formula & space group & functional & imaginary part of the interband dielectric function at 3 eV & imaginary part of the interband dielectric function at 5 eV \\
\hline
YMg$_{2}$Si$_{2}$ & No. 139 & r2SCAN meta-GGA & 11 & 9.5 \\
SrPdZnSn$_{2}$ & No. 129 & r2SCAN meta-GGA & 12 & 6.2 \\